Calculated properties

second intermediate of Si–Si bond scission in SiF$_{3}$–SiH(SiH$_{3}$)$_{2}$ (Si cluster model) by aqueous HF$_{2}$⁻, 3 further explicit waters, etchant at 1 mol/L, associative path; at this point: adduct; ωB97M-V/SMD//B3LYP-D4; Wiberg bond order between the central Si and the leaving Si 0.76; net atomic charge of the silicon centre from intrinsic atomic orbitals 1.74 e; IAO charge on the leaving Si -0.12 e
TS2 of the water-mediated Si-Si bond cleavage in aqueous solution for the silicon model cluster Si(SiH$_{3}$)(OH)$_{2}$-SiH$_{3}$, 6 further explicit waters, in pure water, associative path; at this point: Si-Si breaks; ωB97M-V/SMD//B3LYP-D4; Wiberg bond order between the central Si and the leaving Si 0.36; net atomic charge of the silicon centre from intrinsic atomic orbitals 1.38 e; IAO charge on the leaving Si -0.16 e
the intermediate in the aqueous cleavage of the Si-Si bond of SiH2F-SiH3 (a cluster model of silicon) by acid hydrolysis with H3O⁺, 3 further explicit waters, etchant at 1 mol/L, associative path; at this point: adduct; ωB97M-V/SMD//B3LYP-D4; Wiberg bond order between the central Si and the leaving Si 0.97; net atomic charge of the silicon centre from intrinsic atomic orbitals 0.90 e; IAO charge on the leaving Si 0.35 e; Wiberg bond index of the newly formed Si–O bond 0.17
first intermediate in the aqueous cleavage of the Si-Si bond of SiH2(OH)-SiH3 (a cluster model of silicon) by water (helped by NH3), 3 further explicit waters, etchant at 1 mol/L, associative path; at this point: adduct; ωB97M-V/SMD//B3LYP-D4; Wiberg bond order between the central Si and the leaving Si 0.93; net atomic charge of the silicon centre from intrinsic atomic orbitals 0.88 e; IAO charge on the leaving Si 0.28 e
first intermediate in the aqueous cleavage of the Si-Si bond of Si(OH)3-Si(SiH3)(GeH3)2 (a cluster model of SiGe) by HF2⁻, 3 further explicit waters, etchant at 1 mol/L, associative path; at this point: adduct; ωB97M-V/SMD//B3LYP-D4; Wiberg bond order between the central Si and the leaving Si 0.82; net atomic charge of the silicon centre from intrinsic atomic orbitals 1.61 e; IAO charge on the leaving Si -0.20 e; Wiberg bond index of the newly formed Si–F bond 0.40
intermediate in the aqueous oxidation of the Si-Si bond of Si(OH)F-Si on an edge of a ten-atom cage cut from silicon and capped with H, as on a (100) face (a cluster model of silicon) by H2O2 with HF, 3 further explicit waters, etchant at 1 mol/L, its parts already together, multistep oxidation; at this point: adduct; ωB97M-V/SMD//B3LYP-D4; Wiberg bond order between the central Si and the leaving Si 0.91; net atomic charge of the silicon centre from intrinsic atomic orbitals 1.14 e; IAO charge on the leaving Si -0.01 e